Simulation summary

compound; case; functional; remark; result
2H-tungsten(IV) selenide; Cl interstitial; HSE; "a lower state may be missing; a further charge may be stable; this method missed its lab check"; "highest stable charge state 1 e; lowest stable charge state q -1 e"
initially bare anatase TiO2(101) surface at an adsorbed HF coverage of 7.8 nm⁻²; removal of one surface atom as H2O(g), 1.16 nm² cell; r2SCAN+rVV10; "not checked against measurements; a rebuilt layer, which a real surface needn't reach; an upper bound"; lowest removal energy found among the sites, with any ligands supplied by the surface 0.87 eV
gaseous ZnCpEt; name: (cyclopentadienyl)(ethyl)zinc; binary-encounter-Bethe (BEB) theory on Hartree-Fock orbitals with an ωB97M-V threshold; not checked against measurements; "rate coefficient for ionization by electron impact (Maxwell–Boltzmann distribution, k_BT_e = 2 eV) 8e-16 m³/s; rate coefficient for ionization by electron impact (Maxwell–Boltzmann distribution, k_BT_e = 3 eV) 5.1e-15 m³/s; rate coefficient for ionization by electron impact (Maxwell–Boltzmann distribution, k_BT_e = 5 eV) 2.8e-14 m³/s; rate coefficient for ionization by electron impact (Maxwell–Boltzmann distribution, k_BT_e = 10 eV) 1.4e-13 m³/s"
Ni(CH2CHCH2)Cp adsorbed on Al/Ni-terminated NiAl(110) precovered with 3.2 I per nm²; 0.94 nm² cell; rev-vdW-DF2; -; "longest nickel-carbon bond length in the adsorbate 2.15 Å; longest carbon-carbon bond length in the adsorbate 1.44 Å"
isolated neutral Al–K atom pair; lowest electronic state found, head-on collision, by centre-of-mass energy; scalar-relativistic LDA; not checked against measurements; "closest-approach distance at 1 eV 2.173 Å; closest-approach distance at 3 eV 1.896 Å; closest-approach distance at 10 eV 1.538 Å; closest-approach distance at 30 eV 1.242 Å; closest-approach distance at 100 eV 0.930 Å; closest-approach distance at 300 eV 0.639 Å"
reaction Co(Me-amd)2(g) + Al(N(CH3)2)3(g) → CoAl(s) + 3 CH3NCH2(g) + 2 CH3CN(g) + C2H4(g) + 2 HCN(g) + 9/2 H2(g); Me-amd: N,N'-dimethylacetamidinate; ωB97M-V with measured sublimation enthalpies and rev-vdW-DF2's formation energy of the solid; this method missed its lab check; enthalpy of reaction at 298 K 6.69 eV
the gas-phase dissociation SiMe3(CF3) → SiMe2(CF3) + CH3; -; B2GP-PLYP-D3(BJ)//ωB97X-D3(BJ); not checked against measurements; bond cleavage energy at 0 K 3.92 eV
the reaction SiN(C(CH3)(NCH3))(CH3)* → Me-amd* + Si* on Ru/Si-terminated CsCl-type RuSi(110); Me-amd: N,N'-dimethylacetamidinate; RPBE//rev-vdW-DF2; the barrier may be far too high, as the path may not begin at the reactant's lowest pose; activation energy from the adsorbed reactant 0.61 eV
(101) face of alpha-cristobalite SiO2 carrying 4.9 hydroxyls per square nanometre as single silanols; "N atom (in C2H8NSi; bonded to H, C and Si; accepting an H bond from O, donating an H bond to O) of the adsorbed product of the step O-SiH2(NEt2)* → O-SiH2(NHEt)* + CH2=CH2 (earlier: SiH2(NEt2)2 binds at O-H and loses NEt2 as HNEt2), coverage 0.61 per nm²"; HSE06 ΔSCF on r2SCAN+rVV10 geometries; "its lab check passed, but had no case like this; the product may have lower forms"; N 1s XPS peak position on a binding-energy scale zeroed at the adsorbate-free surface's vacuum level and calibrated with one measured line 404.40 eV
Si(OH)F-Si bond cleavage on model Si(100) (edge of a Si10 cage, H caps, etchant: F⁻, solvent: water); 3 further explicit waters, etchant at 1 mol/L, associative path; LC-ωPBE-D3(BJ)/SMD//B3LYP-D4; "this method missed its lab check; no saddle was found, so a constrained structure stands in for it"; free energy of the second transition state (Si–Si bond breaking) with respect to the isolated reactants at 25 °C 51.4 kJ mol⁻¹
Al(C2H5)3Cl* dissociation into Al(C2H5)2Cl* and C2H5* on the Al-terminated θ-CuAl2(001) surface; -; rev-vdW-DF2; -; "Al-C bond length in the transition state (breaking bond) 3.13 Å; magnitude of the TS imaginary frequency with the slab atoms held fixed 55 cm-1; net Bader charge of the adsorbate at the transition state -0.96 e; ZPVE correction to the forward barrier height 0.01 eV"
H2 adsorbed on Ni(111); -; detailed balance with unit sticking on optB88-vdW//rev-vdW-DF2; the same calculation in rev-vdW-DF2 missed its lab check on binding energies; "lg(k_des/s⁻¹) at T = 200 °C 12.5; lg(k_des/s⁻¹) at T = 300 °C 12.7; lg(k_des/s⁻¹) at T = 400 °C 12.9"
hydroxylated α-Al2O3(0001), with 15.3 bridging OH per nm²; band of the O-H stretch of hydrogen-bonded OH bonded to two Al (2 modes per cell) at the reacting site before the step O-H* + HfCl4 → O-HfCl3* + HCl, 1.4 nm² cell; r2SCAN+rVV10; "such values missed their lab check in r2SCAN+rVV10; rough for a hydrogen-bonded group"; anharmonic wavenumber estimated from a Morse potential 3374 cm-1
gas-phase reaction GaMe2(OEt) → GaHMe2 + MeCHO; -; CCSD(T)//PBE0-D3(BJ); "not checked against measurements; the saddle lies below the separated products"; enthalpy of activation at 298 K (one step) 133.5 kJ mol⁻¹
gas-phase ion-pair dissociation e⁻ + IrF6 → IrF5⁺ + F⁻ + e⁻; -; PBE0-D3(BJ)//ωB97X-D3(BJ); not checked against measurements; thermochemical reaction threshold ΔE(0 K) 11.80 eV
extra Pb atom in fluorosilicate glass (SiOF) with 7% F; Fermi level at mid-gap; r²SCAN; "not checked against measurements; the glass is a bond-switching model"; q of the most stable charge state 1 e
zinc blende gallium monophosphide; Mo interstitial; HSE; -; "distance between Mo and its nearest neighbor Ga in the +2 charge state 2.53 Å; distance between Mo and its nearest neighbor Ga in the +1 charge state 2.50 Å; distance between Mo and its nearest neighbor Ga in the 0 charge state 2.49 Å"
4H-SiC(0001), with one H on each top Si atom; band of the umbrella of CH3 bonded to Si (3 modes per cell) at the reacting site after the step Si-H* + SiMe3(NMe2) → Si-SiMe3* + HNMe2, 1.0 nm² cell; GGA-PBEsol; the product may have lower forms; harmonic freq. (intensity-weighted avg.) 1199 cm-1
B in place of Al paired with O in place of N at the 180° domain wall on (10-10) in wurtzite AlN; the zigzag inversion boundary IDB*, charge +1, defect at (0.333, 0.667, 0) and (-0.333, 0.333, 0) of the non-polar parent's cell, one defect per 93 Å² of wall, wall moving held flat; HSE06 on r2SCAN+rVV10 geometries; not checked against measurements; energy barrier for moving the defect-free domain wall over the same wall area 3.071 eV
a free-standing (111) film of 2 cation layers cut from monoclinic (P21/c) ZrO2; with 4 × (O replaced by 2 F) on each face per 49 Å² cell; one-shot HSE06 on r2SCAN+rVV10 orbitals and geometries; "not checked against measurements; the k-mesh can miss a band edge"; χ (bulk CBM, two-surface average) 5.44 eV
polar orthorhombic (Pca21) HfO2 with Al on 6.25% of the cation sites and Ta on 6.25% of the cation sites; (001) film at -2% biaxial strain, one quasi-random Hf28Al2Ta2O64 cell, single domain, axis 1 the long one and 3 along the polarization as counted from fluorite; LDA; not checked against measurements; "elastic constant C11 470 GPa; elastic constant C22 418 GPa; elastic constant C33 428 GPa; elastic constant C23 160 GPa; elastic constant C13 147 GPa; elastic constant C12 207 GPa"
hydroxyl-covered hexagonal La2O3(0001) bearing 10.0 OH groups per square nanometer; "Hf atom (in C6H18HfN3; bonded to 3 N, and to 3 O of the surface) of the adsorbed product of the step O-H* + Hf(NMe2)4 → O-Hf(NMe2)3* + HNMe2, coverage 0.83 per nm²"; r2SCAN ΔSCF on r2SCAN+rVV10 geometries; "its lab check passed, but had no case like this; one of several forms of this termination; the surface is metastable, as it has a lower form; its calibration, in a metal, may not carry over; the product may have lower forms; a little less sure, as it converged slowly; less sure for a transition metal in a compound"; Hf 4f7/2 XPS peak position on a binding-energy scale zeroed at the adsorbate-free surface's vacuum level and calibrated with one measured line 18.67 eV
reaction Ru(C6H6)(tmm)* → Ru(CH2C(CH)CH2)(C6H6)* + H* on Ru(0001); tmm: trimethylenemethane; r2SCAN+rVV10//rev-vdW-DF2; the same calculation in rev-vdW-DF2 missed its lab check; "activation energy from the adsorbed reactant 0.66 eV; saddle-point energy with respect to the gaseous reactant -1.44 eV"
isolated neutral Li–S atom pair; lowest electronic state found, relative to the separate atoms; scalar-relativistic CCSD(T); not checked against measurements; "V(r = 0.7 Å) 55.98 eV; V(r = 0.8 Å) 36.26 eV; V(r = 0.9 Å) 24.80 eV; V(r = 1 Å) 17.23 eV; V(r = 1.1 Å) 11.55 eV; V(r = 1.2 Å) 7.231 eV"
interstitial H2O (molecular or as 2 OH) in low-density amorphous InGaZnO4 (ρ = 4.75 g/cm³); mean over sites beside voids, Fermi level at the conduction band minimum, against water vapour; r²SCAN; "a learned potential made the glass; not checked against measurements, and a related check on crystals missed; without dispersion"; "formation energy (charge 0, as two hydroxyls) -1.62 eV; formation energy (charge 0, as a whole molecule) -1.17 eV"
amorphous In-Ga-Zn-O (In:Ga:Zn = 3:1:1); "O atom (bonded to 2 In and 1 Zn; 3.47 Å from the defect) at an O vacancy holding one H (charge -1; as H on metal; the missing O was bonded to 2 In and 1 Zn; nearest metals In at 1.6 Å, In at 2.1 Å, In at 2.2 Å, Zn at 2.6 Å and Zn at 3.1 Å)"; r²SCAN; "not checked against measurements; a learned potential made the glass; it may ionize in a larger cell; metals trap two of the electrons, and in HSE06 such forms are almost never as stable as charge +1; without the cell's charged background, about 0.2 eV higher per unit of positive charge; with the core hole its sign may differ"; "initial-state contribution to the O 1s binding energy shift from the average over O atoms in the defect-free film -0.27 eV; initial-state ΔBE(O 1s) vs. the same atom without the defect 0.17 eV"
aqueous cleavage of the Al-O bond of Al(OH)2(H2O)-OSi(OH)3 (a cluster model of a silicate of Al) by water; 3 further explicit waters, in pure water, hydrolysis; r2SCAN-D4/SMD//B3LYP-D4; "this method missed its lab check; the change with temperature is unreliable; the metal has fewer neighbors than in many solids, so may react far more easily than its film; the metal may hold too few waters; ωB97M-V's barriers on metals are below measured ones; forms with a further bridge, which can be much lower, were left out"; "log10 of the reaction rate per bond in 1/s from the Eyring equation for pure water at 80 °C 6.8; log10 of the reaction rate per bond in 1/s from the Eyring equation for pure water at 160 °C 7.8"
gaseous Se(OSiMe3)2; -; PBE0-D3(BJ); -; "dipole moment 0.58 D; HOMO level -5.97 eV; calculated HOMO/LUMO gap, ΔEH-L 5.27 eV; zero-point vibrational energy (ZPVE) 605.7 kJ mol⁻¹; standard molar entropy at 298 K 585 J/(mol K); harmonic frequency of the strongest IR band 863 cm-1"
gaseous Al(C5Me5)Me2; name: dimethyl(pentamethylcyclopentadienyl)aluminium; ωB97M-V//ωB97X-D3(BJ); the ion is at best metastable; "contribution of aluminum 3p atomic orbitals to the molecular orbital holding the excess electron in the rearranged anion 52 %; contribution of aluminum 3s atomic orbitals to the molecular orbital holding the excess electron in the rearranged anion 16 %; contribution of carbon 2p atomic orbitals to the molecular orbital holding the excess electron in the rearranged anion 12 %; contribution of hydrogen 1s atomic orbitals to the molecular orbital holding the excess electron in the rearranged anion 7 %; contribution of carbon 2s atomic orbitals to the molecular orbital holding the excess electron in the rearranged anion 4 %; part of the additional electron's orbital in the structurally rearranged anion not attributable to the isolated atoms' occupied shells 9 %"
*CH3CH2I → *CH2CH2I + *H over W(110); -; harmonic transition-state theory on optB88-vdW//rev-vdW-DF2; "the same calculation in rev-vdW-DF2 missed its lab check on barriers; further bonds break past the saddle"; "200 °C forward rate constant, log10(k/s⁻¹) 11.7; 300 °C forward rate constant, log10(k/s⁻¹) 11.8; 400 °C forward rate constant, log10(k/s⁻¹) 11.8; log10 kb (s⁻¹ per site, unit coverages) at 300 °C 8.0; log10 of the reactive sticking probability at 300 °C 0.0"
TiCl4 on Si-terminated C54-TiSi2(111); -; r2SCAN+rVV10//rev-vdW-DF2; the same calculation in rev-vdW-DF2 missed its lab check on binding energies; "harmonic ΔG_ads at 200 °C, 10 Pa 0.48 eV; harmonic ΔG_ads at 300 °C, 10 Pa 0.73 eV; harmonic ΔG_ads at 400 °C, 10 Pa 0.97 eV"
OH-terminated m-HfO2(-111) (terminal OH: 2.3 nm⁻², bridging OH: 2.3 nm⁻²); C atom (bonded to O and 2 C) of intact adsorbed hexafluoroacetylacetone (enol), coverage 0.76 per nm²; r2SCAN ΔSCF on r2SCAN+rVV10 geometries; "not checked against measurements; at best metastable, as a reacted form is lower; a bond of the surface opens"; "XPS chemical shift of C 1s referenced to C bound to O and 2 C in gaseous Hhfac, with bond lengths to heavy atoms of 1.23, 1.43 and 1.54 Å -2.30 eV; initial-state part of the C 1s shift (relative to C bonded to O and 2 C in gaseous Hhfac, 1.23, 1.43 and 1.54 Å from its heavy neighbours) -0.93 eV; final-state (screening) part of the C 1s shift (relative to C bonded to O and 2 C in gaseous Hhfac, 1.23, 1.43 and 1.54 Å from its heavy neighbours) -1.37 eV"